Calculated properties

DFT-r2SCAN predicts that In₄AuIrY₂ in Amm2 has an interband imaginary permittivity ε″ at 0.5 eV of 39, an interband imaginary permittivity ε″ at 0.75 eV of 30, an interband imaginary permittivity ε″ at 1 eV of 25, an interband imaginary permittivity ε″ at 1.25 eV of 27, an interband imaginary permittivity ε″ at 1.5 eV of 23 and an interband imaginary permittivity ε″ at 2 eV of 22. DFT-r2SCAN gives Zn₃Pt₄Zr in Pmma an interband imaginary permittivity ε″ at 3 eV of 16 and an interband imaginary permittivity ε″ at 5 eV of 9.2. DFT-r2SCAN predicts that ScAg8In2 in C2/m has an interband imaginary permittivity ε″ at 0.5 eV of 93, an interband imaginary permittivity ε″ at 0.75 eV of 70, an interband imaginary permittivity ε″ at 1 eV of 52, an interband imaginary permittivity ε″ at 1.25 eV of 38, an interband imaginary permittivity ε″ at 1.5 eV of 32 and an interband imaginary permittivity ε″ at 2 eV of 22. DFT-r2SCAN gives Pt5GaSn in P4/mmm an interband imaginary permittivity ε″ at 3 eV of 14 and an interband imaginary permittivity ε″ at 5 eV of 6.9. DFT-r2SCAN gives NbRhIrGa in I-4m2 an interband imaginary permittivity ε″ at 3 eV of 28 and an interband imaginary permittivity ε″ at 5 eV of 13. DFT-r2SCAN gives Ba8IrPt2Au in Cmmm an interband imaginary permittivity ε″ at 3 eV of 6.0 and an interband imaginary permittivity ε″ at 5 eV of 3.6. DFT-r2SCAN gives Nb2Au in Fmmm an interband imaginary permittivity ε″ at 0.5 eV of 48, an interband imaginary permittivity ε″ at 0.75 eV of 51, an interband imaginary permittivity ε″ at 1 eV of 56, an interband imaginary permittivity ε″ at 1.25 eV of 44, an interband imaginary permittivity ε″ at 1.5 eV of 34 and an interband imaginary permittivity ε″ at 2 eV of 26. DFT-r2SCAN gives IrCoMnV in Pmmm an interband imaginary permittivity ε″ at 3 eV of 24 and an interband imaginary permittivity ε″ at 5 eV of 9.7. r2SCAN+rVV10 gives BiRhBaSb in Cmcm an interband imaginary permittivity ε″ at 3 eV of 7.4 and an interband imaginary permittivity ε″ at 5 eV of 9.4. DFT-r2SCAN predicts that Pt₂Sc₂La₂O in I4/mmm has an interband imaginary permittivity ε″ at 3 eV of 8.5 and an interband imaginary permittivity ε″ at 5 eV of 7.8. DFT-r2SCAN predicts that BiMn₂Te in P-6m2 has an interband imaginary permittivity ε″ at 3 eV of 17 and an interband imaginary permittivity ε″ at 5 eV of 6.1. DFT-r2SCAN gives NbScGe in P4/nmm an interband imaginary permittivity ε″ at 0.5 eV of 28, an interband imaginary permittivity ε″ at 0.75 eV of 19, an interband imaginary permittivity ε″ at 1 eV of 17, an interband imaginary permittivity ε″ at 1.25 eV of 21, an interband imaginary permittivity ε″ at 1.5 eV of 24 and an interband imaginary permittivity ε″ at 2 eV of 20. DFT-r2SCAN gives Al₄CoSc₂Si₂ in I4/mmm an interband imaginary permittivity ε″ at 3 eV of 17 and an interband imaginary permittivity ε″ at 5 eV of 15. DFT-r2SCAN predicts that Ir₄ZrCaSi₄ in P4/mmm has an interband imaginary permittivity ε″ at 3 eV of 12 and an interband imaginary permittivity ε″ at 5 eV of 9.3. DFT-r2SCAN predicts that GaFe₆Si in P4/mmm has an interband imaginary permittivity ε″ at 3 eV of 13 and an interband imaginary permittivity ε″ at 5 eV of 7.0. r2SCAN+rVV10 gives AuCuBa₂P₂ in P-6m2 an interband imaginary permittivity ε″ at 0.5 eV of 9.9, an interband imaginary permittivity ε″ at 0.75 eV of 5.7, an interband imaginary permittivity ε″ at 1 eV of 1.6, an interband imaginary permittivity ε″ at 1.25 eV of 2.6, an interband imaginary permittivity ε″ at 1.5 eV of 4.8 and an interband imaginary permittivity ε″ at 2 eV of 13. DFT-r2SCAN gives Zn₂AgMg₈ in C2/m an interband imaginary permittivity ε″ at 3 eV of 5.1 and an interband imaginary permittivity ε″ at 5 eV of 1.0. DFT-r2SCAN predicts that Pt₃Ca₄Ge in Pmm2 has an interband imaginary permittivity ε″ at 3 eV of 9.9 and an interband imaginary permittivity ε″ at 5 eV of 5.7. DFT-r2SCAN predicts that AuCa₂Ge₃ in Fmmm has an interband imaginary permittivity ε″ at 3 eV of 12 and an interband imaginary permittivity ε″ at 5 eV of 6.8. DFT-r2SCAN predicts that Mg2Ni2Al3 in C2/m has an interband imaginary permittivity ε″ at 0.5 eV of 60, an interband imaginary permittivity ε″ at 0.75 eV of 31, an interband imaginary permittivity ε″ at 1 eV of 21, an interband imaginary permittivity ε″ at 1.25 eV of 22, an interband imaginary permittivity ε″ at 1.5 eV of 20 and an interband imaginary permittivity ε″ at 2 eV of 22. DFT-r2SCAN predicts that MgCrON in P4/mmm has an interband imaginary permittivity ε″ at 3 eV of 14 and an interband imaginary permittivity ε″ at 5 eV of 3.7. r2SCAN+rVV10 predicts that In₄I₄Br in C2/m has an interband imaginary permittivity ε″ at 3 eV of 5.4 and an interband imaginary permittivity ε″ at 5 eV of 6.6. DFT-r2SCAN gives Pt2Cu3Au2 in C2/m an interband imaginary permittivity ε″ at 0.5 eV of 75, an interband imaginary permittivity ε″ at 0.75 eV of 47, an interband imaginary permittivity ε″ at 1 eV of 36, an interband imaginary permittivity ε″ at 1.25 eV of 29, an interband imaginary permittivity ε″ at 1.5 eV of 26 and an interband imaginary permittivity ε″ at 2 eV of 17. DFT-r2SCAN gives Zn₄Ba₂Ge₃Si in P-4m2 an interband imaginary permittivity ε″ at 0.5 eV of 45, an interband imaginary permittivity ε″ at 0.75 eV of 22, an interband imaginary permittivity ε″ at 1 eV of 13, an interband imaginary permittivity ε″ at 1.25 eV of 7.5, an interband imaginary permittivity ε″ at 1.5 eV of 8.2 and an interband imaginary permittivity ε″ at 2 eV of 19.